DFT results

ZrTi5Sn2 [I4/mmm]; r2SCAN meta-GGA; heat of formation -0.29 eV atom⁻¹
monoclinic LaBaTeS [C2/m, No. 12]; PET-OMAD-S (machine-learned potential); heat of formation -1.75 eV atom⁻¹
monoclinic ordered Sn<sub>0.4375</sub>Ge<sub>0.375</sub>Si<sub>0.1875</sub> [Pm, No. 6]; DFT-LDA; heat of formation 0.09 eV atom⁻¹
TiAl [Cm]; r2SCAN meta-GGA; heat of formation -0.35 eV atom⁻¹; vs observed: TiAl (P4/mmm): formation enthalpy -72.8 kJ/mol (298 K)
cubic AgCaAs [F-43m, No. 216]; DFT (PBEsol); heat of formation -0.60 eV atom⁻¹
tetragonal SnCaTe<sub>2</sub> [P4/mmm, No. 123]; RPA@r2SCAN; heat of formation -1.06 eV atom⁻¹
rhombohedral Hg<sub>6</sub>S<sub>5</sub>Se [R3m, No. 160]; r2SCAN meta-GGA; heat of formation -0.23 eV atom⁻¹
Sr2La2Ag2SeS5 [Cm]; PBEsol+D3(BJ) (remark: doubtful: it includes the strain energy of another functional's geometry); heat of formation -1.77 eV atom⁻¹
CaNiOS [Cmc21]; DFT-LDA (remark: doubtful: it includes the strain energy of another functional's geometry); heat of formation -1.76 eV atom⁻¹
triclinic AlGaCu<sub>2</sub>Se<sub>3</sub>S [P1, No. 1]; HSE06 hybrid DFT; heat of formation -0.75 eV atom⁻¹
HfAgInSn [Pmmm]; WC (remark: doubtful: it includes the strain energy of another functional's geometry); heat of formation -0.17 eV atom⁻¹
cubic SnInNiPd [F-43m, No. 216]; DFT (PBEsol); heat of formation -0.26 eV atom⁻¹